DFT results

ScCoBO4 in Pmc21 | PBE+U | largest spin moment on one atom 2.730 μB
HfSi$_2$N$_4$ in R3m | PET-MAD-S 1.6 (machine-learned potential) | volume 10.1 Å³ per atom